MgV4GaC2 [P-6m2]
functional: PET-OMAD-S (machine-learned potential)
lowest optical phonon at the zone centre (negative if imaginary): 87.49 cm⁻¹

AlNbO4 [I-4m2]
functional: PBEsol
lowest optical phonon at the zone centre (negative if imaginary): 170.9 cm⁻¹
mean electronic relative permittivity: 4.991
long-wavelength refractive index (mean over directions): 2.234